Calculated properties

PBEsol+DMFT gives the (0 1 0) face of Mg-Rh-Zn compound MgRh2Zn3 (P21/m, no. 11) (6.0 Å slab) a largest lasting moment of a d shell in the paramagnet of 0.049 μB, a largest instantaneous moment of a d shell of 1.018 μB and a mass enhancement of the quasiparticles of 1.079.
PBEsol+DMFT gives the (0 0 1) face of CrAsTe (P213, no. 198) (12.5 Å slab) a largest lasting moment of a d shell in the paramagnet of 3.472 μB and a largest instantaneous moment of a d shell of 3.675 μB.
PBEsol+DMFT gives the Ta-Pd compound Ta5Pd (P-1, no. 2) a largest lasting moment of a d shell in the paramagnet of 0.000 μB, a largest instantaneous moment of a d shell of 0.866 μB and a mass enhancement of the quasiparticles of 1.005.
PBEsol+DMFT gives neutral V_Mo in CsFeMo2O8 (cesium iron molybdenum oxide) (P-3, no. 147) (36-site supercell) (remark: not the ground state) a largest lasting moment of a d shell in the paramagnet of 4.649 μB and a largest instantaneous moment of a d shell of 4.685 μB.
PBEsol+DMFT gives LiFeW2O8 (C2/c) (remark: not the ground state) a largest lasting moment of a d shell in the paramagnet of 4.669 μB and a largest instantaneous moment of a d shell of 4.702 μB.
PBEsol+DMFT predicts that NiCr2Te4 (I41/amd) has a largest lasting moment of a d shell in the paramagnet of 3.194 μB and a largest instantaneous moment of a d shell of 3.439 μB.
PBEsol+DMFT gives Cr2ZnC (chromium zinc carbide) (R-3m, no. 166) a largest lasting moment of a d shell in the paramagnet of 0.450 μB, a largest instantaneous moment of a d shell of 1.989 μB and a mass enhancement of the quasiparticles of 1.427.
PBEsol+DMFT gives Be substituting for Fe in rhombohedral BiFeO3 (R3c) (1 in 8) a largest lasting moment of a d shell in the paramagnet of 4.649 μB and a largest instantaneous moment of a d shell of 4.683 μB.